First-principles data

- IrO2(101) on top of MgV2O6(001): r2SCAN+rVV10 (remark: this method failed a lab check: work of separation) interface separation energy 1.63 J/m2
- I4/mmm NbGa3(001) on Fm-3m Mg2Si(111): r2SCAN+rVV10 (remark: this method failed a lab check: work of separation) interface separation energy 1.38 J/m2